Simulation summary

r²SCAN predicts that the (010) facet of orthorhombic bismuth metasilicate (Cmc21, #36) has a surface energy per unit area of 0.7 J/m2.

GGA-PBEsol predicts that PbNb6S8 (P-3, #147) has a mean atomic volume of 18 Å³/atom.